Computed values

formula, space group, method, bulk modulus [GPa]
orthorhombic Hf5C4P, Immm, MACE-MPA-0 (machine-learned potential), 215